compound & case & method & product-state bond length of the newly formed Sb–Ge bond [Å] & product-state bond length of the newly formed H–Ge bond [Å] \\
\hline
otherwise hydrogen-terminated Si(001) 2x1 surface & reaction SbH3(g) → SbH2* + H* (dissociative adsorption) at the two atoms of one dimer (bare Ge and bare Ge), 2.36 nm² supercell & r2SCAN+rVV10 & 2.65 & 1.54 \\